Simulation summary

Compound & Symmetry & Functional & Remark & Energy relative to the ordered P$\bar{6}$ structure [meV/atom] \\
\hline
hexagonal NbVN$_{2}$ & P$\bar{6}$m2 & r2SCAN meta-GGA & doubtful: it includes the strain energy of another functional's geometry & 8.486 \\
hexagonal CaMgCuS$_{3}$ & P$\bar{6}$2m & WC & doubtful: it includes the strain energy of another functional's geometry & 6.138 \\